| Formula | Symmetry | Theory | Formation energy [eV per atom] | experiment |
|---|---|---|---|---|
| Mg5Al6O14 | P-1 | r²SCAN | -3.17 | - |
| Ni5O8 | C2/m | r2SCAN+U | -0.87 | - |
| YGeAsO6 | P-31c | r²SCAN | -2.31 | - |
| Li2HgGeSe4 | P-42m | r²SCAN | -0.74 | - |
| triclinic Cs5NiO6 | #1 | r2SCAN+U | -1.20 | - |
| rhombohedral Al6Cu3Lu2Zn8 | #166 | r²SCAN | -0.29 | - |
| rhombohedral BaO12W6 | #148 | r²SCAN | -2.24 | - |
| tetragonal BaBiHgKO6 | #119 | r²SCAN | -1.20 | - |
| rhombohedral B3LiMg | #166 | r²SCAN | -0.18 | - |
| AlCr2Nb3O12 | P2/c | r²SCAN | -2.83 | - |
| orthorhombic As4Ba2CeTh | #74 | r2SCAN+rVV10 | -1.53 | - |
| monoclinic Al3As5In2 | #5 | r2SCANh | -0.56 | - |
| monoclinic Cs6InO3 | #12 | r2SCAN+rVV10 | -1.08 | - |
| CsRbCdSiSe4 | C2/c | r2SCAN+rVV10 | -1.06 | - |
| orthorhombic PTO (PbTiO3) | #55 | r2SCANh | -2.52 | PbTiO3 (macedonite, P4mm): formation enthalpy -1198.7 kJ/mol (298.15 K) |
| tetragonal Cu2Nb5Si | #140 | r²SCAN | -0.18 | - |
| monoclinic O8PdRe2 | #15 | vdW-DF3-opt2 | -1.41 | - |
| trigonal zinc titanium nitride (ZnTiN2) | #156 | r2SCANh | -1.05 | - |
| monoclinic Ag2K2S4U | #12 | r²SCAN | -1.24 | - |
| tetragonal K2N4O3 | #113 | r2SCAN+rVV10 | -0.71 | - |
| tetragonal BiHf3 | #82 | r²SCAN | -0.16 | - |
| orthorhombic iridium diphosphide (IrP2) | #61 | r²SCAN | -0.80 | - |
| monoclinic cadmium metasilicate | - | r²SCAN | -2.37 | formation enthalpy -2.465 eV/atom (monoclinic, 298 K) |
| rhombohedral BC3Ca2N3O5 | #146 | HSE06 | -1.65 | - |
| tetragonal Be2C3Si2 | #119 | r2SCAN+rVV10 | -0.14 | - |
| rhombohedral C2N2Sc3Ta | #166 | r²SCAN | -1.49 | - |
| orthorhombic Be13LiLuPt3 | #44 | r²SCAN | -0.47 | - |
| tetragonal Al2LiTi | #139 | r²SCAN | -0.14 | - |
| AgAsS2 | Cc | r2SCAN+rVV10 | -0.16 | - |
| rhombohedral C2LiMgO3Ti2V | #160 | r²SCAN | -2.04 | - |
| orthorhombic O8Pt2SnZn2 | #36 | r²SCAN | -1.19 | - |
| trigonal Cd2LiTe4Y | #156 | r2SCAN+rVV10 | -0.98 | - |